Simulation summary

PBEsol predicts that substitutional silver on the nickel site in tetragonal CoNiSi4 (P4/mmm, #123) (1/4 substitution) has a mean density of states in a window of roughly ±0.4 eV centred on EF of 0.201 states/eV per atom. optB88-vdW gives hexagonal MoSe4Ti (P-6m2, #187) a mean density of states in a window of roughly ±0.4 eV centred on EF of 0.289 states/eV per atom. PBEsol predicts that Ge substituting for Si (site 4 of 4) in TiTaSi4 (Amm2) (5% Ge) has a mean density of states in a window of roughly ±0.4 eV centred on EF of 0.424 states/eV per atom. LDA gives HfWV2O8 (Pmmm) a mean density of states in a window of roughly ±0.4 eV centred on EF of 0.517 states/eV per atom, a spin polarisation near the Fermi level of 67.78 % and a maximum local spin moment of 1.561 μ_B. rSCAN gives a neutral Mo vacancy (site 2 of 2) in TaWMo2Se8 (Pmm2) (24-atom cell) a mean density of states in a window of roughly ±0.4 eV centred on EF of 0.577 states/eV per atom. PBE gives monoclinic ordered Ta0.6Nb0.4C (C2/m, #12) a mean density of states in a window of roughly ±0.4 eV centred on EF of 0.322 states/eV per atom. PBE gives substitutional titanium on the hafnium site in tetragonal CHfNZr (P4/mmm, #123) (1/8 substitution) a mean density of states in a window of roughly ±0.4 eV centred on EF of 0.243 states/eV per atom. PBEsol predicts that substitutional sodium on the zirconium site in rhombohedral FeV3Zr2 (R-3m, #166) (1/8 substitution) has a mean density of states in a window of roughly ±0.4 eV centred on EF of 1.114 states/eV per atom.